Computed values

compound; symmetry; case; functional; remark; result
the aqueous cleavage of the In-As bond of InCl2(H2O)-AsH2 (a cluster model of InAs) by acid hydrolysis with H3O⁺; -; 3 further explicit waters, etchant at 1 mol/L, hydrolysis; LC-ωPBE-D3(BJ)/SMD//B3LYP-D4; "this method missed its lab check; the metal has fewer neighbors than in many solids, so may react far more easily than its film; the metal may hold too few waters; ωB97M-V's barriers on metals are below measured ones"; log10 k (Eyring, per bond, k in s⁻¹, 25 °C, 1 M etchant) 2.9
ZrSiO4; I41/amd; Al on Si's site next to interstitial H, charge -1, spin 1/2, about C1 symmetry, nucleus: O with 1 H at 0.98 Å, 1 Al at 1.78 Å and 2 Zr at 2.25 to 2.35 Å, 2.25 Å from the atom with the most spin; r2SCAN on HSE06 geometries; "this charge is never the stable one; in a test radical the isotropic part was over 25% off the all-electron value"; "Fermi contact hyperfine coupling a_iso of ¹⁷O -0.43 MHz; A_dip(¹⁷O) (A∥ = A_iso + 2A_dip) -1.10 MHz"
cubic scandium(III) oxide; Ia-3; V_{Sc}–Ti_{Sc} pair, in the lowest form on its migration path; r2SCAN; "a rival form or path lies close; not checked against measurements"; "lowest of the three principal elastic dipole components, charge -2, Fermi level pinned to the VBM (positive = lattice dilation) -2.2 eV; intermediate principal value of the force dipole tensor (elastic dipole, positive for dilation of the crystal) in the -2 charge state, E_F at the valence band top 1.1 eV; elastic dipole tensor, max. principal value (q = -2, E_F at VBM, > 0 for expansion) 7.5 eV"
In vacancy near the HfO2/InAs(001) interface with In termination; -; 6.7 Å into the InAs from interface 2, the lower cation-terminated (001) face of InAs against HfO2, at a site bonded to 4 As; HSE06; one site in one model; "total spin magnetic moment (q = -2) 1 μB; shortest As-As distance across the vacancy in charge state -2 3.64 Å; highest Hirshfeld atomic spin density, on As, q = -2 0.58 μB"
gas-phase dissociation SeMe(OSiMe3) → SeMe + OSiMe3; -; -; CCSD(T)//ωB97X-D3(BJ); not checked against measurements; bond cleavage energy at 0 K 2.89 eV
a-In-Zn-O (cation ratio In:Zn = 1:3); -; "In atom (bonded to 6 O; 3.69 Å from the defect) at interstitial H (charge -1; as a hydroxyl; nearest metals Zn at 2.3 Å, Zn at 2.4 Å, Zn at 2.4 Å, In at 2.7 Å and Zn at 2.8 Å)"; r2SCAN; "not checked against measurements; a learned potential made the glass; it may ionize in a larger cell; metals trap two of the electrons, and in HSE06 such forms are almost never as stable as charge +1; includes a lasting rearrangement of the glass; without the cell's charged background, about 0.2 eV higher per unit of positive charge; with the core hole its sign may differ"; "initial-state contribution to the In 1s binding energy shift from the average over In atoms in the defect-free film -0.04 eV; initial-state In 1s core-level binding energy shift relative to the same atom in the defect-free structure -0.13 eV"
SiO2 on the basal planes of 4H-SiC; -; "Si atom (bonded to 3 O at 1.61 to 1.65 Å and 1 Si at 2.41 Å; 1.3 Å from the defect's centre; 3.6 Å into the amorphous SiO2 from the interface at the Si face (0001) of 4H-SiC) at an O vacancy (charge 0; 2.7 Å into the amorphous SiO2 from the interface at the Si face (0001) of 4H-SiC) in a stack"; r2SCAN ΔSCF on HSE06 geometries; "atoms' shifts narrowly missed their lab check; one small model of the interface; the frozen core made Si's shifts 12% too large in test molecules"; E_B(Si 2p, with defect) − E_B(Si 2p, same atom without defect) -0.66 eV
CO2 adsorbed on hydroxylated monoclinic HfO2(001), with 7.6 bridging OH per nm²; -; coverage 0.95 per nm², intact; r2SCAN+rVV10; a bond of the surface opens; "length of the shortest adsorbate-to-surface O-Hf bond 2.16 Å; length of the shortest adsorbate-to-surface C-O bond 1.28 Å; d_min(H···O) for O-H···O hydrogen bonds donated by the surface 1.91 Å; largest change in carbon-oxygen bond length on adsorption 0.261 Å"
SiO2(101) surface (α-cristobalite) bearing 4.9 OH/nm² as single silanols; -; "reaction O-AlEt2* + O3 → O-AlEt(OOOEt)* (oxidant's insertion; following O-H* + AlEt3 → O-AlEt2* + C2H6; the grafted Al is bonded to one O and one OH of the surface), 1.63 nm² cell"; r2SCAN+rVV10; its electronic state is in doubt; "d(Al–O) at the TS (bond formed) 1.97 Å; d(C–O) at the TS (bond formed) 2.94 Å; TS bond length of the Al–C bond that is cleaved 2.06 Å; lower bound on the TS imaginary frequency 55 cm-1"
H3PO4-assisted hydrolysis of the Si–O bond at SiF2-O in ring SiF2O(SiH2O)2, a cluster model of strained SiO2, in aqueous solution; -; 3 further explicit waters, etchant at 1 mol/L, associative path; ωB97M-V/SMD//B3LYP-D4; this method missed its lab check; ΔE_elec of INT2 (adduct) vs. separated reactants -14.8 kJ mol⁻¹
monoclinic ZrO2; P21/c; Ge on Zr's site next to interstitial F, charge 0, spin 1/2, about C1 symmetry, nucleus: Zr with 7 O at 2.08 to 2.36 Å and 1 F at 2.15 Å, 2.21 Å from the atom with the most spin; DD-PBE0 on HSE06 geometries; "a lower, rearranged state exists; the sign means little, as η is near 1"; ⁹¹Zr nuclear quadrupole coupling constant (NQCC) -27.6 MHz
CH3CH2C(ads) → CH3CHC(ads) + H(ads) on Al-terminated D023-ZrAl3(110); -; -; harmonic transition-state theory on RPBE//rev-vdW-DF2; -; "log10 k_fwd (s⁻¹) at 200 °C 5.8; log10 k_fwd (s⁻¹) at 300 °C 6.9; log10 k_fwd (s⁻¹) at 400 °C 7.7; lg(k_rev/s⁻¹) at 300 °C, site-normalised, unit coverages 8.3"
a Ga vacancy near the interface of Si3N4 on the polar faces of Al0.25Ga0.75N; -; 3.9 Å into the Al0.25Ga0.75N from interface 2, the N face, (000-1), of Al0.25Ga0.75N against Si3N4, at a site bonded to 4 N; HSE06; "one site in one model; a nearby site is lower; a lower state of another sort isn't counted; the defect moves or rebonds away from this site; this method missed its lab check"; "(-1/-2) charge transition level above the VBM of Al0.25Ga0.75N 1.91 eV; E_CBM(Al0.25Ga0.75N) − ε(-1/-2) 1.81 eV; ε(-1/-2) − E_VBM, a-Si3N4 1.48 eV; thermodynamic transition level (-1/-2), energy below the conduction band minimum of amorphous Si3N4 2.97 eV"
[La(C2H4NO2)2(H2O)5]+ in aqueous media; -; "capped square antiprismatic, singlet, ligand bound by 2 amine N and 2 carboxyl O; ligand, in any protonation state: glycinate"; B3LYP-D4/C-PCM with no outer waters; -; "min. La–O bond length (ligand carboxyl O) 2.528 Å; longest La–O(carboxyl) bond length 2.534 Å; shortest bond length from La to the ligand's amine N 2.712 Å; longest La–N(amine) distance of the ligand 2.722 Å; shortest lanthanum–water bond length 2.681 Å; greatest lanthanum–oxygen bond length to an aqua ligand 2.711 Å"
cubic W (wolfram); Im-3m; Ir randomly substituted for W, 3.0 per 100 lattice sites; PBEsol; -; "RMS atomic displacement from lattice sites 0.03 Å; largest eigenvalue of the strain tensor relative to the volume-matched perfect crystal, in any cell, accurate to within 2 points 0.1 %"
a-In-Ga-O (cation ratio In:Ga = 1:2); -; "Ga atom (bonded to 4 O; 3.78 Å from the defect) at interstitial H (charge +1; as a hydroxyl; nearest metals Ga at 2.2 Å, Ga at 2.4 Å, Ga at 2.5 Å, In at 2.9 Å and Ga at 3.3 Å)"; LAK on r2SCAN geometries; "such values missed their lab check; a learned potential made the glass"; gallium-71 quadrupolar coupling C_Q -16.2 MHz
pristine (110) surface of rutile GeO2; -; ordered monolayer of the thiol C18H38S (R-SH → RS* + H*, R = octadecyl, H* on a surface anion), 4.2 molecules per nm², 3 per cell; rev-vdW-DF2; "this kind of calculation missed its lab check; sensitive to the slab's thickness; such changes were mostly too negative; not every molecule is bonded to the surface; protons moved, so the layer isn't quite the equation's product"; surface-dipole contribution to the work function change on coating (vacuum-level step, no band bending) -1.53 eV
aqueous cleavage of the Si-B bond of Si(OH)3-BH3⁻ (a cluster model of boron-doped silicon) by F⁻; -; 3 further explicit waters, etchant at 1 mol/L, an alternative to the lowest path found, direct path with no adduct; ωB97M-V/SMD//B3LYP-D4; "this method missed its lab check; continuum solvation is poor at so high a charge"; activation free energy at 25 °C (largest rise from the reactants or any earlier minimum) 153.5 kJ mol⁻¹
rhombohedral yttrium oxide fluoride; -; Nb_{Y} defect, with the pure elements as reservoirs; HSE06; "a hybrid suits this metal reservoir poorly; not checked against measurements"; "formation energy ΔE_f with the Fermi level at the center of the bandgap 3.50 eV; favoured charge state with the Fermi energy at the middle of the band gap 2 e; defect formation energy of the +2 charge state for E_F at the valence band edge -3.13 eV; defect formation energy of the +1 charge state for E_F at the valence band edge 0.66 eV; defect formation energy of the 0 charge state for E_F at the valence band edge 4.96 eV; defect formation energy of the -2 charge state for E_F at the valence band edge 17.12 eV"
gaseous Hf(OMe)4(SMe2); -; name: (dimethyl sulfide)tetramethoxohafnium; r2SCAN-D4//ωB97X-D3(BJ); not checked against measurements; "IP_vert 7.99 eV; adiabatic IE 7.61 eV; EA (adiabatic, anion made up of loosely associated fragments) 0.28 eV; E(neutral) − E(anion) at the optimised anion geometry (weakly bound fragments) 3.50 eV"
CHCHCHCHCHCHO + O → CHCHCCHCHCHO + OH reaction with all species adsorbed on Rh(100); -; -; rev-vdW-DF2; not checked against measurements; reaction energy for separately adsorbed reactants and products -0.20 eV
bare Mo(110); -; "band of the C-H stretch of CH2 bonded to C and two Mo (the lower in wavenumber of 2 such; one mode per cell) at the reacting site after the step Et* → CH2=CH2* + H* (earlier: Et is adsorbed alone), 1.1 nm² cell"; PBEsol; "such values missed their lab check in r2SCAN+rVV10; the product may have lower forms"; harm. freq. 2540 cm-1
B at the fcc Cu Σ7(111) twist grain boundary; -; one solute atom per 1.16 nm²; r2SCAN; not checked against measurements; ΔE_seg,FS of an interstitial solute from bulk Cu, no solute repositioning after cleavage (negative if bound) 0.26 eV
the reaction CH3OH* → CH3* + OH* on Al/Cu-terminated θ-CuAl2(101); -; -; optB88-vdW//rev-vdW-DF2; the same calculation in rev-vdW-DF2 missed its lab check; "activation barrier relative to the adsorbed reactant 1.06 eV; saddle-point energy with respect to the gaseous reactant 0.32 eV"